DFT results

| Compound | Space group | System | Method | Remark | Result |
|---|---|---|---|---|---|
| β-trisilicon tetranitride | No. 176 | V_N defect, nitrogen site having 3 silicon neighbours, mean distance 1.74 Å, excess of spin-up over spin-down worth 0 μB at charge -1 and 1 μB at charge -2, charge -2 relaxed to a metastable form | DD-r2SCAN + one-dimensional multiphonon theory with HSE06 coupling | from an extrapolated curve; such values missed their lab check badly, and real capture can be far faster | electron capture cross-section σ_n at 300 K via direct multiphonon emission, defect charge q = -1 before capture 1.6e-19 cm² |
| monoclinic HfO2 | P21/c | Al on Hf's site, net spin 1 μB at charge 0 and 0 μB at charge -1 | HSE06 + one-dimensional multiphonon theory | the same atoms are lower as another defect; the host also self-traps holes; from an extrapolated curve; near or past the s-wave limit, so it only shows fast capture; such values missed their lab check badly, and real capture can be far faster | hole-capture cross section of the -1 charge state at 300 K, direct multiphonon process 7.3e-13 cm²; hole-capture cross section of the -1 charge state at 150 K, direct multiphonon process 1.5e-12 cm²; hole-capture cross section of the -1 charge state at 450 K, direct multiphonon process 4.6e-13 cm²; direct multiphonon hole capture coefficient at 300 K for the defect in charge state -1 4.8e-06 cm³/s; activation energy of the hole capture cross section near 300 K for charge state -1 -0.03 eV |
| elemental silicon | - | Ti_Si defect, net spin moment: 0 μB for charge 0, 1 μB for charge -1 | HISS + one-dimensional multiphonon theory with HSE06 coupling | from an extrapolated curve; other routes probably dominate; such values missed their lab check badly, and real capture can be far faster | electron capture cross-section σ_n at 300 K via direct multiphonon emission, defect charge q = 0 before capture 6.7e-23 cm² |
| beta-gallium sesquioxide | No. 12 | Mg_Ga defect, Ga site with 6 O ligands, mean bond length 2.00 Å, net spin moment 1 μB when the charge is 0 and 0 μB when it is -1 | r2SCAN + one-dimensional multiphonon theory with HSE06 coupling | the host also self-traps holes; this level is far from its measurements; from an extrapolated curve; near or past the s-wave limit, so it only shows fast capture; such values missed their lab check badly, and real capture can be far faster | hole-capture cross section of the -1 charge state at 300 K, direct multiphonon process 2.2e-13 cm² |
| α-quartz silicon(IV) oxide | - | Hᵢ-Hf_Si associate, M_tot = 1 μ_B at q = 0, M_tot = 0 μ_B at q = -1, metastable state at q = -1 | HSE06 + one-dimensional multiphonon theory | one charge is never the lowest (negative U); one vibration describes it poorly; from an extrapolated curve; other routes probably dominate; depends on where the coupling is taken; such values missed their lab check badly, and real capture can be far faster | hole-capture cross section of the -1 charge state at 300 K, direct multiphonon process 2.1e-22 cm²; hole-capture cross section of the -1 charge state at 150 K, direct multiphonon process 6.9e-23 cm²; hole-capture cross section of the -1 charge state at 450 K, direct multiphonon process 8.7e-22 cm²; direct multiphonon hole capture coefficient at 300 K for the defect in charge state -1 1.2e-15 cm³/s; activation energy of the hole capture cross section near 300 K for charge state -1 0.07 eV |
| monoclinic ZrO2 | P21/c | Si on Zr's site, net spin 0 μB at charge 0 and 1 μB at charge -1, in a metastable form at charge -1 | HISS + one-dimensional multiphonon theory with HSE06 coupling | from an extrapolated curve; near or past the s-wave limit, so it only shows fast capture; such values missed their lab check badly, and real capture can be far faster | electron capture cross-section σ_n at 300 K via direct multiphonon emission, defect charge q = 0 before capture 1.5e-15 cm² |
| CuAu-I ordered InGaAs2 | P-4m2 | Nb on Ga's site, net spin 1 μB at charge +1 and 2 μB at charge 0 | HSE06 + one-dimensional multiphonon theory | other routes probably dominate; depends on where the coupling is taken; such values missed their lab check badly, and real capture can be far faster | hole-capture cross section of the 0 charge state at 300 K, direct multiphonon process 4.7e-20 cm²; hole-capture cross section of the 0 charge state at 150 K, direct multiphonon process 8.3e-21 cm²; hole-capture cross section of the 0 charge state at 450 K, direct multiphonon process 1.3e-19 cm²; direct multiphonon hole capture coefficient at 300 K for the defect in charge state 0 8.3e-13 cm³/s; activation energy of the hole capture cross section near 300 K for charge state 0 0.07 eV |
| 4H-carborundum | - | B_C defect, at a cubic (k) C lattice site, total spin moment 2 μB in the +1 charge state and 1 μB in the 0 charge state | HISS + one-dimensional multiphonon theory with HSE06 coupling | the carrier changes its orbital on the way; such values missed their lab check badly, and real capture can be far faster | hole-capture cross section of the 0 charge state at 300 K, direct multiphonon process 1.2e-14 cm² |